Within WC, the trigonal Sr3SSe2(11-20) surface (P-3m1, trigonal) (t_film = 10.8 Å) is found to have an ionization energy of 4.0 eV.
Within r2SCAN+D4, the (010) surface of In2Ga3AsSb4 (Imm2) (6.6 Å film) is found to have an electron affinity of 4.6 eV.
Within DFT (PBEsol), the point defect W(Mo)^{×} in rhombohedral ordered ZrW0.5Mo1.5 (R-3m, rhombohedral) (24-atom simulation cell) is found to have a density of states within about 0.4 eV of the Fermi level of 0.585 states/eV per atom.
the orthorhombic TaSr2RbO5(100) surface (Immm, orthorhombic) (t_film = 8.0 Å) was studied in HSE06 hybrid DFT, where its electron affinity equals 0.9 eV.
Within r2SCAN+rVV10, the cubic LiO2(001) surface (Pa-3, cubic) (t_film = 9.6 Å) (remark: doubtful: it includes the strain energy of another functional's geometry) is found to have a surface energy of -0.1 J/m2.
The point defect Na(Ag) (site 1 of 2) in monoclinic Ag2Rb2GeS4 (C2/c, monoclinic) (1 out of 8) was studied in DFT (PBEsol), where its substitution energy equals -1.4 eV.
Zn substituting for Al in Hf4AlGe7 (C2) (1 in 4) was studied in r2SCAN+SOC (remark: doubtful: it includes the strain energy of another functional's geometry), where its substitution energy equals 0.4 eV.
cubic Fe4VTa (F-43m, cubic) was studied in WC (remark: doubtful), where its density of states within about 0.4 eV of the Fermi level equals 1.327 states/eV per atom and its spin polarisation near the Fermi level equals -13.62 %.
Within HSE06 hybrid DFT, P substituting for O (6-fold site) in A-type Y2O3 (P-3m1) (1 in 18) is found to have a computed widest gap near the Fermi level of 2.543 eV, a computed gap between filled and empty levels of 1.036 eV and a net spin moment of the cell of 1 μB. When undoped Y2O3 (Ia-3) is measured, the band gap is 5.6 eV (approximate value).
the monoclinic IrScO4(010) surface (P2_1/c, monoclinic) (t_film = 7.6 Å) was studied in SevenNet-0 (machine-learned potential), where its surface energy equals 1.1 J/m2.
A neutral Si-on-Sn antisite in Ti4SnSiN2 (P-6m2) (32-atom cell) was studied in optPBE-vdW, where its density of states within about 0.4 eV of the Fermi level equals 0.577 states/eV per atom.
Within r2SCAN meta-GGA, the trigonal ordered Ga0.75Al0.25P0.5Sb0.5(11-20) surface (P3m1, trigonal) (t_film = 10.2 Å) is found to have a mean distance to the nearest neighbour of 2.417 Å, a distance between the film's outermost nuclei of 9.160 Å and a shortest distance between two atoms of 2.296 Å.